First-principles data

| Crystal | Space group | Case | Theory | Remark | Result |
|---|---|---|---|---|---|
| HfZrO4 | P21 | Gd on Zr's site, an ordered alloy | HSE06 | not checked against measurements | most positive stable charge 1 e; lowest stable defect charge state -1 e |
| zinc-blende GaP | F-43m | H on P's site | DD-RSH-CAM | - | most positive stable charge 2 e; lowest stable defect charge state -2 e |
| Re substitutional at the W site of freestanding single-layer 2H-WTe2 | - | - | dielectric-dependent range-separated hybrid r2SCAN | - | stable charge state, max. 1 e; lowest thermodynamically stable charge state -1 e |
| tetragonal OSn | - | Sn-site Mo (Mo_Sn) | DD-RSH-CAM | a charge may not be stable; this method missed its lab check | most positive stable charge 1 e; lowest stable defect charge state 0.00 e |
| 3C-SiC | F-43m | Fe on C's site | HSE06 | this method missed its lab check | most positive stable charge 3 e; lowest stable defect charge state 0.00 e |
| O4SnZn2 | P4122, tetragonal | Zn-site Hf (Hf_Zn), 4a site, CN = 6 (O), d_avg = 2.13 Å | r2SCAN with HSE06 band edges | a further charge may be stable | most positive stable charge 2 e; lowest stable defect charge state 0.00 e |
| Ge | - | Si interstitial (Si_i) | r2SCAN with HSE06 band edges | a charge may not be stable; a lower state may be missing; this method missed its lab check | most positive stable charge 2 e; lowest stable defect charge state 0.00 e |
| 2H-Se2W | - | W-site Ca (Ca_W) | r2SCAN+rVV10 with HSE06 band edges | a further charge may be stable | most positive stable charge 0.00 e; lowest stable defect charge state -2 e |
| 2H-MoS2 | P63/mmc | Sb on S's site | HSE06 | not checked against measurements | most positive stable charge 0.00 e; lowest stable defect charge state -1 e |
| rutile (O2Ti) | - | O-site F (F_O) | r2SCAN with HSE06 band edges | a further charge may be stable; this method missed its lab check | most positive stable charge 1 e; lowest stable defect charge state 0.00 e |
| ordered In0.125Al0.875N | Cm, monoclinic | In-site Hf (Hf_In), ordered alloy | DD-RSH-CAM | a further charge may be stable; this method missed its lab check | most positive stable charge 1 e; lowest stable defect charge state 0.00 e |
| zinc-blende GaAs | F-43m | I on As's site | r2SCAN with HSE06 band edges | a further charge may be stable | most positive stable charge 2 e; lowest stable defect charge state 0.00 e |
| α-N4Si3 | - | As interstitial (As_i) | r2SCAN with HSE06 band edges | a lower state may be missing; a further charge may be stable | most positive stable charge 3 e; lowest stable defect charge state -3 e |
| rhombohedral BaO3Ti | - | O-site As (As_O) | DD-RSH-CAM | a further charge may be stable; this method missed its lab check | most positive stable charge 5 e; lowest stable defect charge state -1 e |
| hexagonal BN | - | N-site Se (Se_N) | r2SCAN+rVV10 with HSE06 band edges | this method missed its lab check | most positive stable charge 1 e; lowest stable defect charge state -1 e |
| zincblende CdS | - | Co interstitial (Co_i) | HSE06 | a lower state may be missing; a further charge may be stable; this method missed its lab check | most positive stable charge 2 e; lowest stable defect charge state 0.00 e |
| monoclinic HfO2 | P21/c | S on O's site, on the 4e site with 3 Hf + 1 O neighbours at a mean 2.19 Å | DD-RSH-CAM | a further charge may be stable | most positive stable charge 6 e; lowest stable defect charge state -2 e |
| monoclinic O2Zr | P21/c, monoclinic | O-site B (B_O), at the 4e position, surrounded by 3 zirconium and 1 oxygen atoms averaging 2.21 Å away | r2SCAN with HSE06 band edges | - | most positive stable charge 5 e; lowest stable defect charge state -3 e |
| Si | - | substitutional Mn (Mn_Si) | r2SCAN with HSE06 band edges | this method missed its lab check | most positive stable charge 1 e; lowest stable defect charge state -1 e |
| Si2ON2 | Cmc21 | interstitial F | DD-RSH-CAM | a lower state may be missing; a further charge may be stable; this method missed its lab check | most positive stable charge 1 e; lowest stable defect charge state -1 e |
| 2H-S2W | P63/mmc, hexagonal | W-site Ag (Ag_W) | DD-RSH-CAM | a charge may not be stable | most positive stable charge 1 e |
| Ge on Mo's site in free-standing monolayer 2H-MoSe2 | - | - | HSE06 | - | stable charge state, max. 1 e; lowest thermodynamically stable charge state -2 e |
| rhombohedral Sb2Te3 | - | Te-site P (P_Te), Wyckoff 6c, CN = 3 (Sb), d_avg = 3.00 Å | r2SCAN+rVV10 with HSE06 band edges | this method missed its lab check | most positive stable charge 0.00 e; lowest stable defect charge state -1 e |
| zinc-blende BP | F-43m | interstitial Ta | DD-RSH-CAM | a lower state may be missing; a charge may not be stable; this method missed its lab check | most positive stable charge 2 e |
| ordered Sc0.125Al0.875N | Cm, monoclinic | Cr interstitial (Cr_i), ordered alloy | r2SCAN with HSE06 band edges | a lower state may be missing; a charge may not be stable; the carriers may be the host's own | most positive stable charge 4 e |
| zincblende Ge0.5Si0.5 | F-43m, cubic | Si-site Bi (Bi_Si) | DD-RSH-CAM | this method missed its lab check | most positive stable charge 1 e; lowest stable defect charge state 0.00 e |
| wurtzite AlN | P63mc | Pt on Al's site | DD-RSH-CAM | - | most positive stable charge 3 e; lowest stable defect charge state -3 e |
| orthorhombic N5Ta3 | - | N-site B (B_N), Wyckoff 4c, CN = 4 (Ta), d_avg = 2.14 Å | DD-RSH-CAM | a lower state may be missing; a further charge may be stable | most positive stable charge 6 e; lowest stable defect charge state 0.00 e |
| rutile F2Mg | - | Cl interstitial (Cl_i) | DD-RSH-CAM | a lower state may be missing; the guest may have taken a host atom's site; a further charge may be stable; the carriers may be the host's own; a charge may not be stable; this method missed its lab check | most positive stable charge 3 e |
| beta-MoSi2 | - | Ag interstitial (Ag_i) | DD-RSH-CAM | a charge may not be stable; a lower state may be missing; a further charge may be stable; this method missed its lab check | most positive stable charge 1 e; lowest stable defect charge state -1 e |
| rhombohedral YOF | R-3m | interstitial C | r2SCAN with HSE06 band edges | a further charge may be stable; a lower state may be missing | most positive stable charge 4 e; lowest stable defect charge state 0.00 e |
| α-GeTe | - | Te-site Br (Br_Te) | DD-RSH-CAM | this method missed its lab check | most positive stable charge 1 e; lowest stable defect charge state 0.00 e |